DFT results

Task: estimate the r2SCAN result for a ThAuIn(110) slab (space group #216).
Answer: surface formation energy 1.43 J m-2

Task: estimate the r2SCAN result for the (10-1) surface of Ni8GeSi7 (space group P-1) (no spin).
Answer: surface formation energy 1.84 J m-2

Q: What does r2SCAN+rVV10 give for a K<sub>3</sub>SbO<sub>4</sub>(10-1) slab (space group #13)?
A: The surface formation energy is 0.46 J m-2.

Q: What does r2SCAN+U give for the (001) facet of Na<sub>2</sub>Ca<sub>6</sub>Mn<sub>8</sub>Si<sub>15</sub>H<sub>3</sub>O<sub>42</sub>(BO<sub>3</sub>) (space group #1) (remark: may be polar)?
A: The surface formation energy is 1.01 J m-2.

Task: estimate the r2SCAN result for a D022 tantalum trialuminide(112) slab.
Answer: surface formation energy 1.80 J m-2

Q: What does r2SCAN give for the (010) surface of MgWO4 (space group C2/m)?
A: The surface formation energy is 0.43 J m-2.

Task: estimate the r2SCAN result for a NdRuSi<sub>2</sub>(111) slab (space group #11).
Answer: surface formation energy 1.51 J m-2

Task: estimate the r2SCAN result for a LuCoGeO<sub>5</sub>(201) slab (space group #55) (NM calculation).
Answer: surface formation energy 1.63 J m-2

Q: What does r2SCAN+rVV10 give for the (10-10) surface of (XeF2)(TeF6) (space group R-3) (remark: perhaps lowered by a distortion)?
A: The surface formation energy is 0.07 J m-2.

Q: What does r2SCAN give for a CaAu<sub>3</sub>Cd<sub>2</sub>(0001) slab (space group #194) (terminated at a different atomic plane)?
A: The surface formation energy is 0.72 J m-2.

Task: estimate the r2SCAN result for the (101) surface of BaCu3PaSe5 (space group C2/m).
Answer: surface formation energy 0.28 J m-2

Task: estimate the r2SCAN result for the (113) surface of TiPt5Al (space group P4/mmm).
Answer: surface formation energy 2.04 J m-2

Task: estimate the r2SCAN+U result for a WBO<sub>4</sub>(112) slab (space group #141).
Answer: surface formation energy 1.12 J m-2

Q: What does r2SCAN give for a PbIr<sub>2</sub>S<sub>4</sub>(110) slab (space group #227) (remark: may be polar)?
A: The surface formation energy is 0.60 J m-2.

Task: estimate the r2SCAN result for a SrNi<sub>2</sub>B<sub>2</sub>C(213) slab (space group #139) (NM calculation).
Answer: surface formation energy 1.41 J m-2

Task: estimate the r2SCAN+rVV10 result for an In<sub>3</sub>BiTe(001) slab (space group #11).
Answer: surface formation energy 0.38 J m-2